DFT results

- SnP2S6 (#146): r2SCAN+rVV10 B_0 25 GPa
- Ti2CuSi4 (#63): r²SCAN B_0 139 GPa
- angelellite (Fe4O3(AsO4)2) (#2): r2SCAN+U B_0 131 GPa
- Fe5(PO4)4 (P-1): r2SCAN+U B_0 80 GPa